Task: estimate the optB86b-vdW result for the (100) surface of WRu3 (I4/mmm) (9.5 Å film).
Answer: workfunction 4.9 eV

Task: estimate the DFT-PBEsol result for a (100) surface slab of HfNb2Si2 (about 10 Å thick (on the ordered crystal's own axes)).
Answer: lattice parameter a 3.463 Å, cell length b 6.823 Å, nearest-neighbor distance averaged over all atoms 2.550 Å and vertical height h between the lowest and highest atoms 8.719 Å

Q: What does HISS give for CoMnNi2Pt2(001) (P2/m) (19.0 Å film)?
A: The net spin moment is 1.5 μB per atom.

Q: What does rVV10 give for a neutral vacant Cl site (Va_Cl) (2-fold site) in BrCl3Nb (C2/m) (30-atom cell)?
A: The calculated width of the largest electronic gap close to EF is 0.854 eV and the calculated energy separation between the highest filled and lowest empty states is 0.000 eV.

Q: What does DFT-r2SCAN give for a P-for-Sb substitution (P_Sb) in BiSbSc2 (P6_3/mmc) (25% P)?
A: The lattice parameter a is 4.146 Å, the unit-cell parameter c is 13.72 Å, the average distance from the impurity site to the 6 nearest atoms is 2.756 Å and the ΔV_atom/V_atom is -3.703 %.

Task: estimate the DFT-PBEsol result for CdCl6Sn(10-10) (R-3) (9.0 Å film).
Answer: electron affinity 6.0 eV

Task: estimate the DFT-PBEsol result for TiTaMoCo (F-43m) (remark: doubtful).
Answer: near-Fermi-level density of states (DOS, window half-width ≈ 0.2 eV) 0.546 states/eV per atom

Task: estimate the HSE06+D3 result for a 2D sheet of HfSSe (Cm) (2 layers).
Answer: cleavage energy Ecl 0.3 J/m²

Task: estimate the r²SCAN+D4 result for a neutral vacant I site (Va_I) (6-fold site) in Ba4BiI5 (Immm) (30-atom cell, from the pure elements).
Answer: E_f 3.9 eV

Task: estimate the SCAN+rVV10 result for a neutral N interstitial (N_i) in CdPPd5 (P4/mmm) (28-atom cell, from the pure elements) (remark: doubtful: it includes the strain energy of another functional's geometry).
Answer: E_f 1.9 eV

Q: What does DFT-r2SCAN give for a neutral vacant N site (Va_N) (next to 3 Al, 2 Sc and 1 Y) in Al2N6Sc3Y (C2/m) (36-atom cell)?
A: The average outward displacement of the defect's nearest neighbors is 0.098 Å and the greatest distance moved by any host atom is 0.167 Å.

Q: What does DFT-PBEsol give for NbAs2 (C2/m)?
A: The formation energy from the elements is -0.6 eV atom⁻¹.

Q: What does DFT-HSE06 give for an Au-for-Ag substitution (Au_Ag) in AgSnY2 (P4/mmm) (1 in 8)?
A: The near-Fermi-level density of states (DOS, window half-width ≈ 0.4 eV) is 0.606 states/eV per atom.

Q: What does DFT-r2SCAN give for a neutral vacant Te site (Va_Te) (next to 2 Cd and 2 Hg) in ordered Cd0.25Hg0.75Te (P-4m2) (32-atom cell, from the pure elements)?
A: The E_f is 2.2 eV.

Q: What does DFT-HSE06 give for the (10-10) surface of Mg3ZnAl3Ge2 (P-62m) (11.7 Å film) (remark: doubtful: it includes the strain energy of another functional's geometry)?
A: The surface energy σ is 0.8 J/m².

Task: estimate the PBEsol+DMFT result for a Cd-for-Co substitution (Cd_Co) in Heusler Co2FeGe (Fm-3m) (1 in 16).
Answer: maximum long-time d-shell magnetic moment in the paramagnetic phase 2.560 μ_B and maximum instantaneous local moment of a d shell 2.749 μ_B